{"formula": "B2 La1 Ru3", "sg": "No. 191", "case": "(10-11) slab", "xc": "DFT-r2SCAN", "surface energy [J/m²]": 1.90}
{"formula": "As16 Cd7 W1", "sg": "No. 23", "case": "(011) slab", "xc": "r²SCAN+rVV10", "surface energy [J/m²]": 0.56}
{"formula": "Ba1 Ca1 Mg1 Mo1 O6", "sg": "No. 146", "case": "(10-17) slab", "xc": "DFT-r2SCAN", "surface energy [J/m²]": 1.13}
{"formula": "Heusler Cu2HfAl", "sg": "Fm-3m", "case": "(211) surface", "xc": "DFT-r2SCAN", "surface energy [J/m²]": 1.97}
{"formula": "Na3 Nb4 O12 Pb1", "sg": "No. 204", "case": "(301) slab", "xc": "DFT-r2SCAN", "surface energy [J/m²]": 1.16}
{"formula": "CaAuH", "sg": "Cmcm", "case": "(111) surface", "xc": "DFT-r2SCAN", "surface energy [J/m²]": 0.52}
{"formula": "Ba12Sr4Ca7GeMo8O48", "sg": "Cm", "case": "(011) surface", "xc": "DFT-r2SCAN", "remark": "may be polar", "surface energy [J/m²]": 1.07}
{"formula": "Ca4 Fe14 O25", "sg": "No. 5", "case": "(10-1) slab", "xc": "r²SCAN+U", "surface energy [J/m²]": 1.13}
{"formula": "Ga2 Se1 Te1", "sg": "No. 186", "case": "(10-13) slab", "xc": "r²SCAN+rVV10", "remark": "may be polar", "surface energy [J/m²]": 0.64}
{"formula": "BaPbTe2", "sg": "Fd-3m", "case": "(100) surface", "xc": "DFT-r2SCAN", "surface energy [J/m²]": 0.23}
{"formula": "Na9Ag3BiNb3O16", "sg": "R3m", "case": "(13-41) surface", "xc": "DFT-r2SCAN", "remark": "may be polar", "surface energy [J/m²]": 0.65}
{"formula": "S3 Sb1 Sc3", "sg": "No. 214", "case": "(100) slab", "xc": "DFT-r2SCAN", "surface energy [J/m²]": 0.48}
{"formula": "Ba2 O6 Pd1 Ti1", "sg": "No. 225", "case": "(211) slab", "xc": "r²SCAN+rVV10", "surface energy [J/m²]": 1.49}
{"formula": "Nb2Ga2GeSi", "sg": "Cmcm", "case": "(010) surface", "xc": "DFT-r2SCAN", "surface energy [J/m²]": 0.47}
{"formula": "Sc2Rh3Ga9", "sg": "C2/c", "case": "(31-4) surface", "xc": "DFT-r2SCAN", "surface energy [J/m²]": 1.52}
{"formula": "Ag2ZrO3", "sg": "C2/m", "case": "(13-1) surface", "xc": "DFT-r2SCAN", "surface energy [J/m²]": 0.65}
{"formula": "Mg4 Ni1 O48 P16 V3", "sg": "No. 2", "case": "(001) slab", "xc": "r²SCAN+U", "remark": "may be polar", "surface energy [J/m²]": 0.92}
{"formula": "Li6InSn8Br24", "sg": "C2", "case": "(110) surface", "xc": "DFT-r2SCAN", "surface energy [J/m²]": 0.07}
{"formula": "Li2 Mo3 Te4", "sg": "No. 2", "case": "(010) slab", "xc": "r²SCAN+rVV10", "surface energy [J/m²]": 0.45}
{"formula": "Ge3 Ir8 Os4 Si5 Ti8", "sg": "No. 160", "case": "(11-20) slab", "xc": "DFT-r2SCAN", "remark": "may be polar", "surface energy [J/m²]": 2.20}
{"formula": "La8 O32 P1 Ta7", "sg": "No. 1", "case": "(100) slab", "xc": "DFT-r2SCAN", "surface energy [J/m²]": 0.83}
{"formula": "Sr-åkermanite (Sr2MgSi2O7)", "sg": "P-421m", "case": "(102) surface", "xc": "DFT-r2SCAN", "remark": "perhaps lowered by a distortion", "surface energy [J/m²]": 1.15}
{"formula": "Lu1 N8 Sc5 W1", "sg": "No. 71", "case": "(001) slab", "xc": "DFT-r2SCAN", "surface energy [J/m²]": 1.15}
{"formula": "Ge2 Pt1 Rb2", "sg": "No. 2", "case": "(10-1) slab", "xc": "r²SCAN+rVV10", "surface energy [J/m²]": 0.38}
{"formula": "Fe6 Mn1 Si1", "sg": "No. 200", "case": "(221) slab", "xc": "DFT-r2SCAN", "surface energy [J/m²]": 2.17}
{"formula": "Ga2GeTe4", "sg": "R-3m", "case": "(0001) surface", "xc": "r²SCAN+rVV10", "surface energy [J/m²]": 0.12}
{"formula": "Al2 B2 Si1", "sg": "No. 185", "case": "(11-20) slab", "xc": "DFT-r2SCAN", "surface energy [J/m²]": 1.59}
{"formula": "Al1 Pd7", "sg": "No. 225", "case": "(111) slab", "xc": "DFT-r2SCAN", "surface energy [J/m²]": 1.49}
{"formula": "O5 P1 Sb1", "sg": "No. 15", "case": "(110) slab", "xc": "r²SCAN+rVV10", "surface energy [J/m²]": 1.18}
{"formula": "Hf5 S18 Sb3 Ta1 Tl2", "sg": "No. 150", "case": "(0001) slab", "xc": "DFT-r2SCAN", "surface energy [J/m²]": 0.05}
{"formula": "CdZnTe2", "sg": "I-42d", "case": "(103) surface", "xc": "r²SCAN+rVV10", "surface energy [J/m²]": 0.54}
{"formula": "RhBi3", "sg": "Im-3", "case": "(310) surface", "xc": "r²SCAN+rVV10", "surface energy [J/m²]": 0.96}